Calculations on a Ga atom (bonded to 4 O; 2.62 Å from the defect) at interstitial H (charge -1; as a hydroxyl; nearest metals Zn at 2.4 Å, Ga at 2.6 Å, In at 2.6 Å, In at 2.9 Å and Zn at 3.2 Å) in InGaZnO₄ with an amorphous structure with r2SCAN (remark: such values missed their lab check; a learned potential made the glass; it may ionize in a larger cell; metals trap two of the electrons, and in HSE06 such forms are almost never as stable as charge +1; includes a lasting rearrangement of the glass) yield a gallium-71 quadrupolar coupling C_Q of -16.0 MHz and an EFG asymmetry parameter η of 0.41.